- Ru(10-13) GB with O_i at site 1: r²SCAN ΔE_seg per defect -1.30 eV, boundary energy γ -0.14 J/m2, GB expansion eGB 0.447 Å
- Σ = 3 (111) boundary in molybdenum with the atom at its crowded site removed: r2SCAN (VASP, on a learned potential's structure, cutoff ev: 450, mesh ang: 32, semicore: True) ΔE_seg per defect -3.15 eV, boundary energy γ 2.00 J/m2
- P-segregated Σ5(310) boundary in Ir (interstitial position 1): r²SCAN ΔE_seg per defect -2.52 eV, GB expansion eGB 0.810 Å
- Σ5(310) grain boundary in Cu (structure 2) with C at interstitial site 2: r2SCAN (our DFT code, on a learned potential's structure, mesh ang: 32) ΔE_seg per defect -0.21 eV
- a Σ9(114) grain boundary in Cu, second form, with S in hole 2: r2SCAN (VASP, on a learned potential's structure, cutoff ev: 450, mesh ang: 32) ΔE_seg per defect -0.16 eV
- Ru(21-30) GB with S_i at site 1: LDA (VASP, on a learned potential's structure, mesh ang: 32) ΔE_seg per defect -2.82 eV
- S-doped Mo Σ13(510) boundary (dopant on the loose substitutional site): r2SCAN (VASP, on a learned potential's structure, cutoff ev: 450, mesh ang: 32, semicore: True) ΔE_seg per defect -0.92 eV
- Σ9(221) copper grain boundary containing an interstitial oxygen impurity at position 1: r²SCAN ΔE_seg per defect -0.94 eV, boundary energy γ 0.0800 J/m2, GB expansion eGB 0.449 Å, GB resistance-area product (RA) 0.825 fΩ m²
- C-doped Mo Σ3(112) grain boundary (interstitial site 1, 2-fold supercell): r2SCAN (VASP, on a learned potential's structure, cutoff ev: 450, mesh ang: 32, semicore: True) ΔE_seg per defect -1.52 eV